[DFT-LDA] HfZrTaNb2N5 [Imm2, no. 44] (remark: doubtful: it includes the strain energy of another functional's geometry): alloy formation enthalpy from the Imm2 parent compounds Zr2TaNb2N5 and Hf2TaNb2N5 = 0.227 meV/atom